DFT results

* Ni5TiS2 (space group I4/mmm): N12 density of electronic states g(E) within roughly 0.2 eV on either side of the Fermi level 0.640 states/eV per atom
* Sr6Ca6SnSi5 (space group P-6), ε_biax = +0.75% in the (0001) plane: HSE06 hybrid DFT calculated direct band gap 0.346 eV